Calculated properties

| compound | symmetry | theory | volume [Å^3/atom] |
|---|---|---|---|
| RbYRuH6 | F-43m | revTPSS | 11 |